DFT results

- ZnTe (zinc telluride), Zn-site Ga (Ga(Zn)), charge state +1: GGA-PBEsol d_Ga–Te (4 nearest Te) 2.65 Å, spring constant along the Ga–Te axis for each of the 4 nearest Te atoms 4.6 eV/Å²